DFT results

Calculations on a single yttrium impurity atom in Zr6C5 (C2/m) with r2SCAN meta-GGA yield a solution energy of Y on the Zr site of 0.62 eV, an E_sol(Y_Zr) at the solubility limit of 0.62 eV and a volume change per Y atom substituting for Zr of 5.4 Å^3.